{"formula": "Ta2O3F3", "sg": "Pmmn", "xc": "r2SCAN meta-GGA", "magnetic moment [μB per atom]": 0.00}